crystal & space group & system & theory & remark & result \\
\hline
ZnF2(110) & - & reaction Zn* + 2 F* + H(Me2amd)(g) → Zn vacancy + ZnF(Me2amd)(g) + HF(g) (Me2amd = N,N'-dimethylacetamidinate) at a top Zn atom (originally bonded to 5 F), 1.65 nm² cell & HSE06-D3(BJ)//r²SCAN+rVV10 & r2SCAN+rVV10 missed its lab check on which materials etch & overall reaction energy per atom removed 3.40 eV \\
bare α-quartz SiO2(0001), closed by siloxane bridges & - & band of the antisymmetric C-H stretch of CH3 bonded to C (the higher in wavenumber of 2 such; one mode per cell) at the reacting site after the step Hf(NEtMe)4 → Hf(NEtMe)3* + NEtMe*, 1.4 nm² cell & r²SCAN+rVV10 & the product may have lower forms & mean length of the stretching bonds 1.090 Å; Cartesian force constant between the bond's two atoms (along the bond) 30.6 eV/Å² \\
H-passivated Si(001)-2×1 & - & band of the wag of GeH2 bonded to two Si (mixed with the twist of GeH2 bonded to two Si; 2 modes per cell) at the reacting site before the step H* + H* → H2(g) (with one atom from each of two neighbouring top atoms that aren't dimerised (GeH-H and GeH-H); each site atom also has an outer H), cell area 2.4 nm² & rev-vdW-DF2 & - & harmonic wavenumber (intensity-weighted mean) 566 cm-1 \\
hydroxylated α-Al2O3(0001), with 15.3 bridging OH per nm² & - & etch step *Al + *OH + HF(g) → *Al-F + H2O(g) (HF turning OH into H2O), 1.37 nm² cell & rev-vdW-DF2//r²SCAN+rVV10 & not checked against measurements; a lower path may exist & activation barrier (from the adsorbed state) 1.83 eV; transition-state energy (relative to the separated reactants) 0.94 eV; reverse barrier (from the adsorbed products) 2.11 eV \\
gallium zinc oxide (amorphous, 1 Ga per 1 Zn) & - & O atom (bonded to 2 Ga and 1 Zn at 1.82 to 1.96 Å), no defects, quench #1 & LAK on r²SCAN geometries & such values missed their lab check; a learned potential made the glass & quadrupole coupling C_Q of ¹⁷O 5.23 MHz \\
LaMgAg & #189 & at the r2SCAN equilibrium geometry & HSE06 & - & ballistic conductance per area (across the (0001) plane) 0.597 ×10¹⁵ S/m²; ballistic conductance per area (across the (10-10) plane) 0.365 ×10¹⁵ S/m²; ballistic conductance per area (across the (11-20) plane) 0.370 ×10¹⁵ S/m²; ballistic conductance per area (across the (10-11) plane) 0.553 ×10¹⁵ S/m² \\
formation of the PF$_3$⁺ fragment ion via e⁻ + Mo(PF$_3$) → Mo + PF$_3$⁺ + 2e⁻ in the gas phase & - & - & ωB97M-V//ωB97X-D3(BJ) & not checked against measurements; a ground state's spin is unsure & thermochemical threshold energy at 0 K 11.44 eV \\
monoclinic (P21/c) ZrO2 with Sc on 6.25% of the cation sites and compensating vacancies on 1.56% of the O sites & - & stress-free, one quasi-random Zr30Sc2O63 cell & r²SCAN+rVV10 & - & effective coordination number of Sc 6.2; mean bond length of Sc 2.129 Å; effective coordination number of Zr 6.6; mean bond length of Zr 2.138 Å; effective coordination number of O 3.4; mean bond length of O 2.139 Å \\
CHC(ads) → CH(ads) + C(ads) on Ir(111) & - & - & r²SCAN+rVV10//rev-vdW-DF2 & the same calculation in rev-vdW-DF2 missed its lab check & activation barrier from the adsorbed reactant 0.73 eV \\
V–O hydrolysis (cluster: VO(OH)$_2$-OVO(OH)$_2$, model for: V$_2$O$_5$, reagent and solvent: water) & - & hydrolysis pathway, in pure water, 3 extra water molecules treated explicitly & ωB97M-V/C-PCM//B3LYP-D4 & this method missed its lab check; the metal has fewer neighbors than in many solids, so may react far more easily than its film; the metal may hold too few waters; ωB97M-V's barriers on metals are below measured ones; forms with a further bridge, which can be much lower, were left out & Gibbs energy barrier at 25 °C (largest rise from the reactants or any minimum reached first) 89.2 kJ/mol; log10 of the Eyring rate per bond in s⁻¹ (25 °C, in pure water) -2.8 \\
the gas-phase dissociative electron attachment e⁻ + Ir(SiH3)(CO)4 → Ir(CO)4 + SiH3⁻ & - & - & ωB97M-V//ωB97X-D3(BJ) & not checked against measurements & thermochemical threshold energy at 0 K 1.58 eV \\
[Ce(C$_5$H$_7$O$_2$)(OH)(H$_2$O)$_5$]⁺(aq) & - & dodecahedral, doublet, ligand bound by 2 carbonyl O; ligand, in any protonation state: acetylacetonate & ωB97M-V/SMD//B3LYP-D4 with no outer waters & - & intrinsic atomic orbital charge on Ce 1.33 e; intrinsic atomic orbital charge on the acetylacetonate ligand -0.52 e; mean intrinsic atomic orbital charge per water ligand 0.14 e; intrinsic atomic orbital charge on the hydroxide ligand -0.51 e; intrinsic atomic orbital charge on the most positive H 0.425 e; spin population on Ce 1.01 \\
hydroxylated monoclinic ZrO2(-111), with 4.5 bridging OH per nm², carrying the product of O-H* + Ru(EtCp)2 → O-Ru(EtCp)* + EtCpH & - & reaction Ru(EtCp)* + H2 → RuH* + EtCpH, 1.33 nm² periodic slab, gas held at 10 Pa & transition-state theory on optB88-vdW//r²SCAN+rVV10 & not checked against measurements; the precursor's own reaction is doubtful & Arrhenius activation energy of desorption of the gaseous product (250 °C) 2.63 eV; log10 of the rate constant of desorption of the gaseous product in s⁻¹ (250 °C) -6.3 \\
the reaction AlBrCl* → AlBr* + Cl* on Al-terminated γ-TiAl(110) & - & - & rev-vdW-DF2 & this method puts whole depositions too far uphill & reaction energy (each species adsorbed separately) 0.26 eV \\
near-interfacial nitrogen vacancy in the Al$_2$O$_3$/Al$_{0.25}$Ga$_{0.75}$N(0001) system & - & Al$_2$O$_3$ on Ga-face Al$_{0.25}$Ga$_{0.75}$N(0001), interface 1, 1.5 Å deep in the Al$_{0.25}$Ga$_{0.75}$N, 1 Al + 3 Ga neighbours & TASK & one site in one model; the defect moves or rebonds away from this site; the same calculation in HSE06 missed its lab check & transition level above valence band of Al0.25Ga0.75N (+1/-1) 3.41 eV \\
SiH4 adsorbed on hydroxylated MgO(111), with 13.1 bridging OH per nm² & - & coverage 1.09 per nm², intact & r²SCAN+rVV10 & not checked against measurements & adsorption energy (negative if bound) -0.19 eV \\
N at the Σ11 (113)[1-10] symmetric tilt grain boundary in fcc Rh & - & one solute atom per 0.84 nm² & r2SCAN & not checked against measurements & free-surface segregation energy from an interstitial site in bulk Rh (negative if bound) (solute left where the cleavage finds it) -1.96 eV \\
amorphous organosilicate dielectric (SiCOH) containing one -CH3 group per silicon atom (simulated as Si$_{22}$C$_{22}$O$_{33}$H$_{66}$) & - & reaction Si-O + HBr → Si-Br + H-O of one molecule with one Si-O bond, at one 1.64 Å bond picked for a low transition state, with the attacked Si bonded to O at 1.62, O at 1.64, O at 1.65 and C at 1.84 Å, and the leaving O to 2 Si at an angle of 127° to the bond & rev-vdW-DF2 on r²SCAN+rVV10 geometries & the same calculation in r2SCAN+rVV10 missed its lab check on reaction energies; the glass is a bond-switching model & reaction energy (from the free gas and the empty glass, negative if favourable) 0.14 eV \\
third intermediate in the aqueous cleavage of the Si-N bond of Si(NH2)2-NH in the ring Si(NH2)2NH(SiH2NH)2 (a cluster model of silicon nitride) by HF with H3O⁺ & - & 3 further explicit waters, etchant at 1 mol/L, its parts already together, associative path; at this point: adduct & ωB97M-V/SMD//B3LYP-D4 & - & Si-N Wiberg bond order (bond to the leaving group) 0.61; intrinsic atomic orbital charge on the central Si 1.76 e; intrinsic atomic orbital charge on the leaving N -1.18 e \\
a-InGaZnO$_4$ at a low density of 4.75 g/cm³ & - & Ga atom (bonded to 5 O at 1.85 to 2.02 Å), no defects, quench #6 & LAK on r²SCAN geometries & such values missed their lab check; a learned potential made the glass & quadrupole coupling C_Q of ⁷¹Ga -10.4 MHz \\
Si–Si bond breaking by HF attack on Si(OH)$_3$-SiH$_3$ in water (cluster model for Si) & - & extra explicit waters: 4, etchant: 1 M, mechanism: associative & DLPNO-CCSD(T)/CBS//B3LYP-D4 plus ωB97M-V/SMD solvation & this method missed its lab check & Gibbs energy of the reactant complex relative to the separated reactants (25 °C) 22.8 kJ/mol; Gibbs energy of the first transition state relative to the separated reactants (Si-F forms, 25 °C) 69.6 kJ/mol; Gibbs energy of the first intermediate relative to the separated reactants (adduct, 25 °C) 43.8 kJ/mol; Gibbs energy of the second transition state relative to the separated reactants (Si-Si breaks, 25 °C) 76.7 kJ/mol; Gibbs energy of the second intermediate relative to the separated reactants (with the bond broken and a new group on the center, 25 °C) 65.4 kJ/mol; Gibbs energy of the third transition state relative to the separated reactants (H transfer, 25 °C) 71.1 kJ/mol \\
gas-phase electron-impact dissociative ionization ReI$_5$ + e⁻ → I⁺ + ReI$_4$ + 2e⁻ & - & - & ωB97M-V//ωB97X-D3(BJ) & not checked against measurements; far from the other functionals; includes a large, rough spin-orbit shift & thermochemical threshold energy at 0 K 11.53 eV \\
Al$_3$Sc & #221 & point defect W$_{\mathrm{Sc}}$ & RPBE on r²SCAN geometries & not checked against measurements & solution energy (against bulk W and bulk Sc) 2.19 eV \\
monoclinic HfO$_2$ & #14 & point defect W$_{\mathrm{Hf}}$, charge 0, spin 1, about C1 symmetry, nucleus: O with 1 W at 2.13 Å and 3 Hf at 2.14 to 2.25 Å, 2.13 Å from the atom with the most spin & PBEsol on HSE06 geometries & - & isotropic ¹⁷O hyperfine coupling a 0.03 MHz; axial ¹⁷O hyperfine coupling b (A∥ = a + 2b) -2.72 MHz; quadrupole coupling eQVzz/h of ¹⁷O -2.00 MHz; net spin on the atom (in its Voronoi cell) 0.064 electrons \\